DFT results

Within r2SCAN, ZrPbK2Te4 (space group P2/m) is found to have a hole conductivity effective mass (directional harmonic mean) of 0.363 m_0.